monoclinic Mo2S4Ti [C2/m, #12]
functional: DFT (r2SCAN)
calculated density: 5.18 g/cm3
signed distance to the hull of all other phases (positive above): 56 meV atom⁻¹
cohesion energy: 5.01 eV/atom
total DOS at the Fermi energy: 0.22 per eV per atom

monoclinic InRhRuSb4 [P2_1/c, #14]
functional: DFT (r2SCAN)
calculated density: 8.08 g/cm3
signed distance to the hull of all other phases (positive above): 54 meV atom⁻¹
cohesion energy: 3.79 eV/atom

tetragonal AlCuTe4Zn2 [I-42m, #121]
functional: BEEF-vdW
calculated density: 5.16 g/cm3

monoclinic O5V2 [C2/m, #12]
functional: r2SCAN+U+rVV10
calculated density: 3.46 g/cm3
experiment: O5V2 (Pmmn): density 3.357 g/cm³

rhombohedral B3Zr [R-3m, #166]
functional: DFT (r2SCAN)
calculated density: 5.54 g/cm3
signed distance to the hull of all other phases (positive above): 346 meV atom⁻¹
cohesion energy: 6.52 eV/atom
total DOS at the Fermi energy: 0.13 per eV per atom

orthorhombic AlMgS4Sc [Pnma, #62], no spin
functional: r2SCAN+rVV10
calculated density: 2.61 g/cm3
cohesion energy: 4.90 eV/atom

tetragonal CoIr2Rh [P4mm, #99]
functional: DFT (r2SCAN)
calculated density: 17.01 g/cm3
cohesion energy: 6.05 eV/atom
total DOS at the Fermi energy: 0.89 per eV per atom

orthorhombic Cu2S [Cmcm, #63], no spin
functional: r2SCAN+rVV10
calculated density: 5.58 g/cm3
cohesion energy: 3.97 eV/atom
total DOS at the Fermi energy: 0.035 per eV per atom
experiment: Cu2S (chalcocite, P21/c): density 5.8 g/cm³; Cu2S (phase not stated): cohesive energy 3.55 eV per atom (heats of formation)